First-principles data

* Se₃TeTiZr (Pm, monoclinic), neutral Se monovacancy (V(Se)) (site 2 of 3), 24-atom cell: PBE+D3(BJ) electronic density of states near the Fermi level (within about 0.4 eV) 0.407 states/eV per atom
* TiH (titanium monohydride) (Fm-3m, cubic), neutral H interstitial (Hᵢ), 54-atom cell: rev-vdW-DF2 electronic density of states near the Fermi level (within about 0.4 eV) 0.813 states/eV per atom